DFT results

## Ti6PdSn in P3
optB86b-vdW results
remark: doubtful: it includes the strain energy of another functional's geometry
formation energy: -0.36 eV per atom

## Ta3Co4Al in P4/mmm
MACE-MPA-0 (machine-learned potential) results
bulk modulus: 223 GPa

## monoclinic Ta₃NbO₁₀ in Cm, no. 8
vdW-DF-cx results
remark: doubtful
hole mass (harmonic mean over directions): 2.125 m_e

## trigonal CsInBiH in P3m1, no. 156
RPA@r2SCAN results
formation energy: -0.31 eV per atom

## trigonal BiTeF in P3m1, no. 156
mBJ results
mean electron effective mass: 0.20 electron masses

## rhombohedral TlLi₂BiCl₆ in R-3, no. 148, under an applied pressure of 0.5 GPa
DFT-r2SCAN results
hole mass (harmonic mean over directions): 0.803 m_e

## orthorhombic Cs₂PbTe₂ in Ibam, no. 72, (001)-plane biaxial strain: +2.4%, cell clamped out of plane
DFT-PBEsol results
remark: doubtful
hole mass (harmonic mean over directions): 0.915 m_e

## orthorhombic Mn₂Zn₃Al₃ in Pmmm, no. 47
PET-OMat-S (machine-learned potential) results
formation energy: -0.14 eV per atom